Calculated properties

Compound	Space group	lab value	Method	r2SCAN gap without SOC [eV]
Cs4HSeCl	I4mm	-	r²SCAN	2.41
C10H12ClN3O3S	Cc	-	r²SCAN	3.97
KGaAl$_{2}$Br$_{8}$	R$\bar{3}$	-	r²SCAN	4.15
C$_{9}$H$_{6}$N$_{2}$S	P$\bar{1}$	-	r²SCAN	2.03
Ba$_{2}$PdZrO$_{6}$	Fm$\bar{3}$m	-	r²SCAN	1.46
CsV$_{3}$O$_{6}$(SeO$_{3}$)$_{2}$	P6$_{3}$	-	r²SCAN	2.82
HgCd(SeCN)4	I-4	-	r²SCAN	2.59
CdGaSbS	R3m	-	r²SCAN	0.56
CaGa$_{2}$O$_{4}$	Pbcm	-	r²SCAN	3.22
CaSn(H$_{2}$PO$_{2}$)$_{6}$	R$\bar{3}$	-	r²SCAN	5.04
C16H14IN3O2	P1	-	r²SCAN	3.20
YbAlPO	Pmc2$_{1}$	-	r²SCAN	0.18
CoPS	Pbca	CoPS (pyrite-type derivative, tetragonal): band gap = 0.4 eV (298 K)	r²SCAN	1.21
La$_{2}$NCl$_{3}$	Ibam	-	r²SCAN	3.77
SrCuInS$_{3}$	P2$_{1}$/m	-	r²SCAN	0.98
C$_{14}$H$_{12}$O$_{8}$Zn$_{2}$	I4$_{1}$/a	-	r²SCAN	4.79